Computed values

Task: estimate the PBEsol result for BiFePb2O6 (space group Fm-3m, No. 225) (at 5 GPa) (remark: not the ground state).
Answer: mean atomic volume 13.0 Å³ per atom

Task: estimate the LDA result for YSc4N5 (space group I4/mmm, No. 139) (uniaxial [001] strain of +1%, laterally clamped).
Answer: density of states within about 0.2 eV of the Fermi energy 0.030 states/eV per atom